Calculated properties

With transition-state theory on rev-vdW-DF2//r²SCAN+rVV10 (no better than guessing on published processes), we obtain for the initial uptake of MoCl5 after the inhibitor butylphosphonic acid (100 Pa; a full layer wherever it stays) on clean (001) surface of C54-phase TiSi2 compared with an amorphous SiO2 surface bearing 4.1 OH/nm² (p_precursor = 10 Pa) (remark: this method missed its lab check on sticking probabilities; first steps on ideal surfaces, not a film's selectivity; one patch of a glass that a learned potential made; the limits are for a further step that takes 1 s or no time; the slab has a lower form; this approach missed its lab check on selectivity; uptake on SiO2 is rough) a lower limit of log10 of the uptake rate on TiSi2(001) over that on SiO2 at 250 °C of 0.6 and an upper end of the estimated range of log10 of the TiSi2(001)-to-SiO2 uptake rate ratio at 250 °C of 5.7.